PBEsol run on Sc2Fe3Ir [R-3m], spins parallel finished: density of states within about 0.2 eV of the Fermi energy = 0.965 states/eV per atom, spin polarisation near the Fermi level = -3.72 %, largest single-site spin moment (m_max) = 1.709 μ_B
SCAN+rVV10 run on MoO2 [Pa-3], on the lattice of RuO2 finished: density of states within about 0.4 eV of the Fermi energy = 0.218 states/eV per atom, spin polarisation near the Fermi level = 79.21 %, largest single-site spin moment (m_max) = 1.847 μ_B